First-principles data

r2SCAN+SOC gives the Ta-Nb-Pt compound TaNbPt10 (space group C2/m) (remark: doubtful: it includes the strain energy of another functional's geometry) an energy of mixing from NbPt5 and TaPt5 in the Cmmm structure of -0.016 meV/atom.